Relaxed structures from a DFT study of P substituting for Ru at the Σ9 (221)[1-10] symmetric tilt grain boundary in CsCl-type RuAl

They can include metastable forms and reference structures, such as a clean host or a free molecule. Learned potentials proposed many of the starting structures, and made any amorphous part.

A bicrystal and its third vector (Al72PRu71), relaxed in r2SCAN:
144
Lattice="6.328 6.328 -0.002 -6.328 6.328 -0.002 0 -0.0078 24.4426" pbc="T T T"
Al 0.001 2.814 -0.002
Ru -2.109 4.212 0.004
Ru 2.109 4.213 -0.001
Al -4.219 5.722 0
Al 0 5.722 0.002
Al 4.218 5.722 0
Ru 0 10.54 0.002
Ru -4.219 7.875 1.259
Ru 0.002 7.876 1.27
Ru 4.217 7.876 1.27
Al -2.112 6.27 1.673
Al 2.109 6.267 1.665
Al 0.002 12.598 1.671
Ru -4.219 4.905 2.188
Ru -0.002 4.911 2.192
Ru 4.221 4.911 2.19
Al 2.109 3.625 2.641
Al -2.107 3.625 2.653
Al -0.003 9.953 2.651
Ru 0.001 2.118 2.939
Ru -2.111 8.446 2.935
Ru 2.109 8.445 2.93
Al -4.219 7.008 3.674
Al -0.001 7.014 3.688
Al 4.22 7.014 3.688
Ru -2.109 5.638 4.171
Ru 2.109 5.637 4.157
Ru 0 11.966 4.169
Al -0.001 4.196 4.646
Al -2.109 10.524 4.642
Al 2.109 10.519 4.635
Ru -2.109 2.822 5.095
Ru 2.109 2.818 5.077
Ru -0.001 9.15 5.093
Al 2.109 7.776 5.545
Al 0 1.447 5.561
Al -2.11 7.775 5.557
Ru -4.219 6.325 6.097
Ru -0.009 6.324 6.113
Ru 4.227 6.324 6.113
Al 2.109 4.852 6.638
Al -2.121 4.89 6.682
Al 0.011 11.218 6.68
Ru -0.021 3.517 7.132
Ru -2.089 9.845 7.128
Ru 2.109 9.849 7.119
Al 2.109 2.145 7.528
Al -2.116 2.124 7.561
Al 0.006 8.451 7.559
Ru 2.109 6.95 8.009
Ru 0.02 0.708 8.068
Ru -2.13 7.036 8.064
Al -0.025 5.631 8.553
Al 4.243 5.631 8.551
Al -4.219 5.682 8.559
Ru 2.109 4.211 9.259
Ru -2.258 4.224 9.359
Al 2.109 8.909 9.427
Ru 0.148 10.552 9.357
Al -0.077 2.747 9.568
Al -2.033 9.075 9.563
Ru 0.032 7.732 10.014
Ru 4.186 7.732 10.014
Ru -4.219 7.865 9.997
Al -0.031 0.105 10.511
Al 2.109 6.332 10.54
Al -2.078 6.433 10.507
P -4.218 4.335 11.027
Ru -0.029 4.783 10.979
Ru 4.248 4.783 10.977
Ru 2.109 8.479 12.129
Ru 0.002 2.086 12.207
Al 2.109 3.507 12.175
Al -0.002 6.934 12.211
Al 4.22 6.934 12.211
Al -4.219 6.96 12.16
Ru -2.112 8.414 12.203
Al -2.046 3.461 12.703
Al -0.064 9.789 12.7
Ru -4.219 4.803 13.289
Ru 0.062 4.786 13.492
Ru 4.156 4.786 13.49
Al 0.004 0 13.887
Al -2.113 6.328 13.883
Al 2.109 6.402 13.903
Ru -4.219 7.728 14.386
Ru 0.008 7.728 14.408
Ru 4.211 7.728 14.408
Al 2.109 9.103 14.838
Al -0.011 2.694 14.872
Al -2.098 9.021 14.868
Ru 2.109 4.202 15.157
Ru -2.095 4.2 15.27
Ru -0.015 10.528 15.268
Al -4.219 5.598 15.834
Al -0.002 5.632 15.922
Al 4.221 5.632 15.92
Ru 0.01 0.677 16.387
Ru -2.119 7.005 16.383
Ru 2.109 7.032 16.38
Al -2.104 2.118 16.876
Al 2.109 2.125 16.853
Al -0.006 8.446 16.874
Ru 0.008 3.497 17.329
Ru -2.118 9.825 17.325
Ru 2.109 9.822 17.325
Al -2.109 4.873 17.803
Al 2.109 4.88 17.778
Al -0.001 11.201 17.801
Ru -4.219 6.313 18.303
Ru 0.002 6.317 18.342
Ru 4.216 6.317 18.342
Al 0.002 1.428 18.886
Al -2.111 7.756 18.882
Al 2.109 7.759 18.884
Ru 2.109 2.803 19.347
Ru -2.107 2.801 19.357
Ru -0.002 9.129 19.355
Al 0.003 4.176 19.802
Al -2.112 10.504 19.798
Al 2.109 10.513 19.794
Ru -2.109 5.621 20.284
Ru 2.109 5.622 20.278
Ru -0.001 11.949 20.282
Al -4.219 6.99 20.743
Al -0.001 6.997 20.766
Al 4.219 6.997 20.766
Ru 0.002 2.099 21.506
Ru -2.112 8.427 21.502
Ru 2.109 8.43 21.498
Al -2.108 3.605 21.798
Al 2.109 3.608 21.791
Al -0.001 9.933 21.795
Ru -4.219 4.891 22.253
Ru 0.001 4.891 22.256
Ru 4.218 4.891 22.254
Al -2.109 6.253 22.778
Al 2.109 6.258 22.774
Al 0 12.581 22.776
Ru -4.219 7.857 23.168
Ru 0 7.86 23.181
Ru 4.218 7.86 23.181
Al -2.11 9.134 24.436
Al 2.109 9.137 24.428
